Computed values

1. MgAl2O4 spinel (Fd-3m), Br on O's site: HSE06 nearest-neighbour distance dNN of Br (neighbour: Al), charge +2 2.46 Å, Br off-site displacement, q = +2 0.63 Å, nearest-neighbour distance dNN of Br (neighbour: Al), charge +1 2.37 Å, Br off-site displacement, q = +1 0.52 Å